DFT results

- Sn2AsF in Pmn21: LDA (remark: doubtful: it includes the strain energy of another functional's geometry) ΔHf -0.8 eV per atom
- BiPb2TaO6 in Fm-3m: RPBE (remark: doubtful: it includes the strain energy of another functional's geometry) ΔHf -1.5 eV per atom
- Hf2GeO6 in P-3m1: SevenNet-0 (machine-learned potential) ΔHf -2.7 eV per atom
- MnSi in F-43m: SCAN (remark: doubtful: it includes the strain energy of another functional's geometry) ΔHf 0.7 eV per atom [expt.: MnSi (P213): formation enthalpy -58.8 kJ/mol (298 K)]
- ordered Si0.5Ge0.5O2 in P1, P1 order with 62% unlike pairs: SCAN (remark: doubtful: it includes the strain energy of another functional's geometry) ΔHf -2.4 eV per atom
- PbSb2Te4 in R-3m: LDA ΔHf -0.2 eV per atom
- ScInGa2O6 in R3: LDA (remark: doubtful: it includes the strain energy of another functional's geometry) ΔHf -2.5 eV per atom
- Cd4Zn2SeS5 in P3m1: LDA ΔHf -0.7 eV per atom
- Al4NAs2Sb in Pmm2: r²SCAN ΔHf -0.5 eV per atom
- TaNiH in Amm2: LDA (remark: doubtful: it includes the strain energy of another functional's geometry) ΔHf -0.2 eV per atom
- WVSi in I4mm: revPBE (remark: doubtful: it includes the strain energy of another functional's geometry) ΔHf -0.2 eV per atom
- Zr2FeSe2S2 in Cm: PBEsol (remark: doubtful: it includes the strain energy of another functional's geometry) ΔHf -1.2 eV per atom